Simulation summary

bare W(110), reaction WF6 → WF5* + F* at a full inhibitor layer of butanethiol (bound by BuSH → C4H9S* + ½ H2; 6.1 per nm²), less one molecule per cell,, 1.48 nm² cell | r2SCAN+rVV10 (remark: not checked against measurements; the inhibitors move aside, over an unknown barrier; the reference layer relaxed to a lower form) | E(adsorbed products) − E(separated reactants): -2.52 eV
a-HfO2 (6.7 OH/nm²), reaction O-H* + SiMe2(nOct)(NMe2) → O-SiMe2(nOct)* + HNMe2 (SiMe2(nOct)(NMe2) = (dimethylamino)dimethyl(octyl)silane), 2.39 nm² periodic slab model | ωB97M-V//r2SCAN+rVV10 (remark: not checked against measurements; one patch of a glass that a learned potential made) | E(adsorbed products) − E(separated reactants): -2.00 eV | reaction energy including product desorption, relative to the separated reactants: -1.27 eV | desorption energy of the gaseous by-product: 0.72 eV
pristine TiN(100), reaction Mo(cht)(CO)3 → C10H7MoO3* + H* (by C-H scission, on the surface's metal atoms; Mo(cht)(CO)3 = tricarbonyl(cycloheptatriene)molybdenum) at a full inhibitor layer of pyridine (bound by pyridine → C5H4N* + ½ H2; 4.5 per nm²), less one molecule per cell,, 1.78 nm² periodic slab model | optB88-vdW//r2SCAN+rVV10 (remark: not checked against measurements; a product has no bond to the surface, and might desorb) | E(adsorbed products) − E(separated reactants): 0.31 eV
pristine Pt(111), reaction Ru(acac)2(CO)2 → Ru(acac)2(CO)* + CO* (Ru(acac)2(CO)2 = bis(acetylacetonato)dicarbonylruthenium), 1.67 nm² periodic slab model | r2SCAN+rVV10 (remark: not checked against measurements) | E(adsorbed products) − E(separated reactants): -3.51 eV
amorphous SiO2 with 4.1 OH per nm², reaction [C2H3O2]* + Mo(MeCp)(CO)2(NO) → [C2H3O2]Mo(MeCp)(CO)(NO)* + CO (Mo(MeCp)(CO)2(NO) = dicarbonyl(methylcyclopentadienyl)(nitrosyl)molybdenum) at a full inhibitor layer of acetic acid (bound by AcOH + OH* → C2H3O2* + H2O; 3.4 per nm²), 1.45 nm² cell | r2SCAN+rVV10 (remark: not checked against measurements; one patch of a glass that a learned potential made; the slab has a lower form) | E(adsorbed products) − E(separated reactants): 0.71 eV | reaction energy including product desorption, relative to the separated reactants: 0.91 eV
pristine Ru(0001), reaction HfCl4 → HfCl3* + Cl* at a full inhibitor layer of butyltrihydroxysilane (bound by Si(nBu)(OH)3 → SiC4H11O3* + ½ H2; 5.1 per nm²), 1.57 nm² periodic slab model | r2SCAN+rVV10 (remark: not checked against measurements; the inhibitors move aside, over an unknown barrier) | E(adsorbed products) − E(separated reactants): -0.74 eV
wurtzite CoO(0001) with 5.7 bridging OH per nm² (a model of cobalt's native oxide), reaction Mo(C6H6)2 → Mo(C6H6)* + C6H6, 1.40 nm² cell | HSE06-D3(BJ)//r2SCAN+rVV10 (remark: not checked against measurements; a structure isn't fully relaxed) | E(adsorbed products) − E(separated reactants): 0.24 eV | reaction energy including product desorption, relative to the separated reactants: 0.29 eV
Si(100)(2×1) saturated with one NH2/H pair per dimer (all NH2 on one side of the row), reaction Si-H* + MoCl5 → Si-Cl* + MoHCl4 at a full inhibitor layer of butanethiol (bound by BuSH + NH2* → C4H9S* + NH3; 3.4 per nm²), 1.18 nm² periodic slab model | HSE06-D3(BJ)//r2SCAN+rVV10 (remark: not checked against measurements) | E(adsorbed products) − E(separated reactants): -0.91 eV | reaction energy including product desorption, relative to the separated reactants: 0.24 eV
pristine Cu(111), reaction [C4H7O2]* + Hf(NMe2)4 → NMe2* + [C4H7O2]Hf(NMe2)3* (Hf(NMe2)4 = tetrakis(dimethylamido)hafnium) at a full inhibitor layer of butanoic acid (bound by nPrCOOH → C4H7O2* + ½ H2; 6.1 per nm²), less one molecule per cell,, 1.48 nm² periodic slab model | optB88-vdW//r2SCAN+rVV10 (remark: not checked against measurements; a product has no bond to the surface, and might desorb) | E(adsorbed products) − E(separated reactants): -0.94 eV
amorphous Si3N4 with 4.3 NH2 and 4.3 NH per 100 Å² of surface, reaction N-H* + Y(MeCp)3 → N-Y(MeCp)2* + MeCpH (Y(MeCp)3 = tris(methylcyclopentadienyl)yttrium), 1.16 nm² periodic slab model | optB88-vdW//r2SCAN+rVV10 (remark: not checked against measurements; its edge-sharing tetrahedra may be unusually reactive; one patch of a glass that a learned potential made; the reference surface relaxed to a lower form; the slab has a lower form) | E(adsorbed products) − E(separated reactants): -1.15 eV | reaction energy including product desorption, relative to the separated reactants: -0.18 eV | net reaction energy with reactants and products at infinite separation and the surface annealed: -0.30 eV | desorption energy of the gaseous by-product: 0.97 eV
W native oxide, modeled as a-WO3 with 4.1 OH/nm², reaction C2H5O* + H2O → EtOH + OH* at a full inhibitor layer of ethanol (bound by EtOH + OH* → C2H5O* + H2O; 3.4 per nm²), 1.46 nm² periodic slab model | HSE06-D3(BJ)//r2SCAN+rVV10 (remark: r2SCAN+rVV10 missed its lab check on layers' densities and losses; one patch of a glass that a learned potential made) | E(adsorbed products) − E(separated reactants): 0.57 eV | reaction energy including product desorption, relative to the separated reactants: 0.35 eV | net reaction energy with reactants and products at infinite separation and the surface annealed: 0.26 eV | desorption energy of the gaseous by-product: -0.23 eV
amorphous MoO3 with 4.1 OH/nm² (model of the native oxide on Mo), reaction O-H* + HfCl4 → O-HfCl3* + HCl at a full inhibitor layer of pyridine (bound by pyridine → C5H4N* + H*; 2.0 per nm²), 1.46 nm² periodic slab model | r2SCAN+rVV10 (remark: not checked against measurements; a structure isn't fully relaxed; one patch of a glass that a learned potential made) | E(adsorbed products) − E(separated reactants): -1.39 eV
a-Al2O3 (7.2 OH/nm²), reaction O-H* + MoO2Cl2 → O-MoO2Cl* + HCl at a full inhibitor layer of pinacolborane (bound by HBpin + H* → BC6H12O2* + H2; 2.7 per nm²), 1.11 nm² periodic slab model | optB88-vdW//r2SCAN+rVV10 (remark: not checked against measurements; one patch of a glass that a learned potential made; the slab has a lower form) | E(adsorbed products) − E(separated reactants): -0.03 eV | reaction energy including product desorption, relative to the separated reactants: 0.09 eV
bare Mo(110), reaction [C4H7O]* + MoF6 → F* + [C4H7O]MoF5* at a full inhibitor layer of butanal (bound by butanal → C4H7O* + ½ H2; 5.9 per nm²), 1.54 nm² cell | rev-vdW-DF2//r2SCAN+rVV10 (remark: not checked against measurements; other bonds change too) | E(adsorbed products) − E(separated reactants): -0.34 eV
bare Co(0001), reaction Ru(PhEt)(Et-chd) → Ru(PhEt)* + Et-chd* (Ru(PhEt)(Et-chd) = (1-ethyl-1,4-cyclohexadiene)(ethylbenzene)ruthenium), 1.47 nm² cell | RPBE//r2SCAN+rVV10 (remark: not checked against measurements) | ΔE, separated reactants → adsorbed products, annealed surface: -0.31 eV